DFT results

La₂Mg₃N₄ (I4/mmm)
functional: DFT (r2SCAN)
crystal density: 4.28 g/cm^3
energy above the convex hull of competing phases: 231 meV per atom
atomisation energy per atom: 4.53 eV/atom
electronic DOS g(EF): 0.01 per eV per atom

CuInZrTe4 (P3m1)
functional: r2SCAN+rVV10
E_form: -0.60 eV/atom

CFMgSc (P6₃mc)
functional: hybrid DFT (HSE06)
theoretical minimum direct band gap: 2.79 eV

O₄SiV₂ (Fd-3m)
functional: r2SCANh
theoretical minimum direct band gap: 2.79 eV
crystal density: 4.66 g/cm^3
energy above the convex hull of competing phases: -46 meV per atom

CaLu₆O₁₂Sn (R3)
functional: hybrid DFT (HSE06)
net magnetic moment μ: 0.00 μB/atom

Ge₅Ho₂Rh₃ (Ibam)
functional: DFT (r2SCAN)
atomic volume: 17.6 Å3/atom

Mo₃Ni₂Si₃ (Cmcm)
functional: DFT (r2SCAN)
shear elastic modulus: 89 GPa
elastic modulus: 237 GPa

GeInSb (P6₃mc)
functional: r2SCAN+rVV10
crystal density: 6.63 g/cm^3
energy above the convex hull of competing phases: 229 meV per atom
atomisation energy per atom: 3.07 eV/atom
electronic DOS g(EF): 0.37 per eV per atom

Co₂Te₃ (C2/m)
functional: r2SCAN+rVV10
crystal density: 7.56 g/cm^3
energy above the convex hull of competing phases: 136 meV per atom
atomisation energy per atom: 3.54 eV/atom
electronic DOS g(EF): 0.43 per eV per atom

rock-salt cobaltous oxide (Fm-3m)
functional: hybrid DFT (HSE06)
net magnetic moment μ: 0.00 μB/atom

B₂MnOs (P-6m2)
functional: DFT (r2SCAN)
E_form: -0.18 eV/atom

BaP₂Ti (Cmme)
functional: DFT (r2SCAN)
net magnetic moment μ: 0.00 μB/atom

ScAlTiO5 (Pnnm)
functional: DFT (r2SCAN)
atomic volume: 13.2 Å3/atom

InN₂Y (P3m1)
functional: DFT (r2SCAN)
crystal density: 6.27 g/cm^3
energy above the convex hull of competing phases: 103 meV per atom
atomisation energy per atom: 4.95 eV/atom

Al₃FeRh₂ (P4/mmm), double counting: fixed, bands: r2scan, kelvin: 600
functional: r2SCAN+DMFT at 600 K with a fixed double counting, paramagnetic
charge gap of the paramagnetic DMFT solution: 0.0 eV
maximum persistent local moment μ_loc (one Cartesian component, paramagnetic DMFT): 0.52 μ_B
max. local √⟨m_z²⟩ (DMFT): 1.68 μ_B

Dy₂Eu₃Si₃ (P4/mbm)
functional: DFT (r2SCAN)
E_form: -0.64 eV/atom

FeMn₃Si₄ (R3), double counting: fixed, bands: r2scan, kelvin: 600
functional: r2SCAN+DMFT at 600 K with a fixed double counting, paramagnetic
charge gap of the paramagnetic DMFT solution: 0.0 eV
maximum persistent local moment μ_loc (one Cartesian component, paramagnetic DMFT): 0.53 μ_B
max. local √⟨m_z²⟩ (DMFT): 1.89 μ_B

As₃AuTh₄ (I4/mmm)
functional: r2SCAN+rVV10
atomic volume: 27.3 Å3/atom

Mg2ZrCr (P4/nmm)
functional: DFT (r2SCAN)
crystal density: 3.90 g/cm^3
energy above the convex hull of competing phases: 68 meV per atom
atomisation energy per atom: 3.09 eV/atom
electronic DOS g(EF): 0.55 per eV per atom

CsAsO3 (Pbcm)
functional: DFT (r2SCAN)
E_form: -1.64 eV/atom

zinc orthosilicate-III, (011)-oriented surface
functional: DFT (PBEsol)
surface energy: 0.79 J m⁻²

CaHf₂O₅ (P2₁/c)
functional: hybrid DFT (HSE06)
theoretical minimum direct band gap: 5.38 eV
bandgap calculated with spin–orbit coupling (SOC): 5.35 eV

Ba4FeNbO8 (P21/c)
functional: r2SCAN+U
bulk modulus: 80 GPa

KNaO₆W₂ (P4/mmm)
functional: hybrid DFT (HSE06)
theoretical bandgap energy: 0.00 eV